Simulation summary

PET-MAD-S 1.6 (machine-learned potential) gives Nb2VSiGe5 (C2, no. 5) a shear modulus (Hill average) of 113.9 GPa, a Young's modulus (Hill average) of 269.0 GPa, a Poisson's ratio (Hill average) of 0.181, a longitudinal speed of sound in a polycrystal of 6.222 km/s, a transverse speed of sound in a polycrystal of 3.882 km/s and an elastic Debye temperature of 512.5 K.

SevenNet-l3i5 (machine-learned potential) gives Hf5Se4 (I4/m, no. 87) a shear modulus (Hill average) of 35.13 GPa, a Young's modulus (Hill average) of 92.09 GPa, an elastic constant C11 of 104.7 GPa, an elastic constant C12 of 66.08 GPa, an elastic constant C13 of 61.59 GPa and an elastic constant C33 of 149.6 GPa.

PET-OMat-S (machine-learned potential) gives Cu6In2SnSb (P-6m2, no. 187) a shear modulus (Hill average) of 16.38 GPa, a Young's modulus (Hill average) of 46.02 GPa, an elastic constant C11 of 109.8 GPa, an elastic constant C12 of 92.18 GPa, an elastic constant C13 of 45.65 GPa and an elastic constant C33 of 138.2 GPa.

SevenNet-l3i5 (machine-learned potential) predicts that Ba2HgBi2 (Ibam) has a shear modulus (Hill average) of 3.44 GPa, a Young's modulus (Hill average) of 9.85 GPa, a Poisson's ratio (Hill average) of 0.431, a longitudinal speed of sound in a polycrystal of 1.987 km/s, a transverse speed of sound in a polycrystal of 0.691 km/s and an elastic Debye temperature of 67.74 K.